Calculated properties

HSE06 run on rhombohedral CdHg3Zn3Te7 [R3m, No. 160] finished: calculated lowest direct bandgap = 0.757 eV
WC run on tetragonal Zr2FePd [P4/mmm, No. 123], parallel spin configuration (remark: doubtful) finished: net magnetic moment μ = 0.2 μB per atom
HSE06+D3(BJ) run on monoclinic C8H18N2Te4 [C2/m, No. 12], 2 GPa finished: electron effective mass = 1.09 m₀
PBEsol run on tetragonal Ag8Cd [I4/mmm, No. 139] finished: formation energy from the elements = 0.0 eV atom⁻¹
r2SCAN+D3(BJ)-ATM run on rhombohedral RbBr [R3m, No. 160], using the RbCl cell parameters finished: calculated band gap = 5.1 eV; vs observed: unstrained RbBr (rock salt, Fm-3m): band gap 7.2 eV (mostly low-temperature values)
r2SCAN run on monoclinic TlGaCl6 [C2, No. 5] finished: electron effective mass = 0.96 m₀
rev-vdW-DF2 run on HfSn3S6Se2 [P3m1] finished: formation energy from the elements = -0.8 eV atom⁻¹
HSE06+D3 run on CdI2-type NiO2 finished: average volume per atom = 10 Å^3/atom